DFT results

Ca2VO3 (Immm) (+1.6% uniaxial strain along [010]) was studied in hybrid DFT (HSE06), where its volume equals 12.5 A^3/atom. Within BEEF-vdW, Hg4Zn2S3Se3 (No. 156) is found to have a volume of 27.2 A^3/atom. Ti3Mo2 (R-3m) was studied in SevenNet-0 (machine-learned potential), where its volume equals 16.1 A^3/atom. ordered Si0.5Ge0.5 (No. 8) (at 3 GPa) was studied in DFT-LDA, where its volume equals 19.9 A^3/atom. Within hybrid DFT (HSE06), BaHSI (No. 186) is found to have a volume of 34.2 A^3/atom. Within hybrid DFT (HSE06), AuInSn intermetallic (No. 166) is found to have a volume of 24.5 A^3/atom. Within hybrid DFT (HSE06), manganese cobalt arsenide (MnCoAs4) (No. 10) (remark: doubtful) is found to have a volume of 15.2 A^3/atom. Cu2AlSi2 (P-3m1) was studied in hybrid DFT (HSE06), where its volume equals 14.8 A^3/atom.